Pb3SnSeTe2S [Pmm2, orthorhombic], (001)-plane biaxial strain: -0.8% by PBEsol → volume 29.4 Å³ per atom